Calculated properties

CrNi2Al3 (P4/mmm), +1% biaxial strain in the (001) plane
functional: r²SCAN
remark: not the ground state
net magnetization: 0.00 μ_B/atom

C2H4Sb4 (Cc, no. 9)
functional: DD-r2SCANH
calculated smallest direct gap: 2.321 eV

SrAuNiBiSb (P4/nmm, no. 129)
functional: LDA
remark: doubtful: it includes the strain energy of another functional's geometry
enthalpy of formation: -0.52 eV per atom

Sr2Mg2SiGe (Ima2, no. 46)
functional: HSE
remark: doubtful: it includes the strain energy of another functional's geometry
enthalpy of formation: -0.52 eV per atom